Calculated properties

second transition structure for hydrolytic Si-N bond cleavage by aqueous H₃O⁺ in the Si(OH)₃-NHSiH₃ cluster model of silicon nitride, 4 further explicit waters, etchant at 1 mol/L, associative path; at this point: H transfer / B3LYP-D4/C-PCM / distance between the central Si and the leaving N 1.964 Å / imaginary frequency (absolute value) 432 cm^-1
third intermediate in the aqueous cleavage of the Si-N bond of SiF3-NHSi(NH2)3 (a cluster model of silicon nitride) by acid hydrolysis with H3O⁺, 3 further explicit waters, etchant at 1 mol/L, associative path; at this point: adduct / B3LYP-D4/C-PCM / distance between the central Si and the leaving N 1.967 Å / Si-O bond length (entering group) 1.659 Å / angle θ between the newly formed bond and the bond to the leaving group (LG) 88 degrees
first transition state in the aqueous cleavage of the Si-N bond of Si(OSiH3)3-NHSiH3 (a cluster model of silicon oxynitride) by water (helped by NH3), 3 further explicit waters, etchant at 1 mol/L, associative path; at this point: Si-O forms / B3LYP-D4/C-PCM / distance between the central Si and the leaving N 1.709 Å / imaginary frequency (absolute value) 96 cm^-1 / d(Si–O) of the forming bond 2.264 Å / ∠(forming bond, bond to LG) 82 degrees
third intermediate of the aqueous NH₃ etch of Si₃N₄ in which water cleaves the Si-N bond of the cluster Si(NH₂)(OH)₂-NHSiH₃, 3 further explicit waters, etchant at 1 mol/L, associative path; at this point: adduct / B3LYP-D4/C-PCM / distance between the central Si and the leaving N 1.968 Å